monoclinic ScBi3O6 (space group P21/c) by DFT (PBEsol) -> calculated direct band gap 2.288 eV
tetragonal ordered In0.5Ga0.5Sb (space group I-42d), (110)-oriented surface, 11.2 Å thin film by HSE03 -> calculated direct band gap 0.924 eV [experiment: bulk In0.5Ga0.5Sb (alloy, F-43m): band gap = 0.34 eV]
monoclinic InBiS2 (space group C2/m), (010)-oriented surface, 7.4 Å thin film by HISS -> calculated direct band gap 0.595 eV
monoclinic In2B2PAs3 (space group Cm), (010)-oriented surface, 9.3 Å thin film by r²SCAN+D3(BJ)-ATM -> calculated direct band gap 0.738 eV
Mg2HgSe3 (space group Cc), (010) surface, 6.4 Å film by hybrid DFT (HSE06) -> calculated direct band gap 2.811 eV
rhombohedral CaHgBr2 (space group R-3m), (11-20)-oriented surface, 14.5 Å thin film by HSE12s+SOC (remark: doubtful: the result may owe much to the strain of another method's geometry) -> calculated direct band gap 2.253 eV
monoclinic NaAuSe2 (space group P21/c), (010)-oriented surface, 4.2 Å thin film by HISS -> calculated direct band gap 2.538 eV
trigonal Hf3S2SeTe3 (space group P31m), free-standing 2D crystal, 3 monolayers by r²SCAN+rVV10 (remark: doubtful: the gap is so narrow that the bands may be crossed or inverted) -> calculated direct band gap 0.869 eV
orthorhombic SrN6 (space group Fddd), (010)-oriented surface, 8.6 Å thin film by DFT (PBEsol) -> calculated direct band gap 3.548 eV
orthorhombic CdZn4S3Te2 (space group Imm2), (010)-oriented surface, 8.1 Å thin film by HISS+SOC -> calculated direct band gap 2.156 eV
NaAg4Cl5 (space group I4/mmm), (100) surface, 3.9 Å film by DFT (r2SCAN) -> calculated direct band gap 2.470 eV
trigonal NaLiBe2P2 (space group P-3m1) by DFT (LDA) -> calculated direct band gap 1.938 eV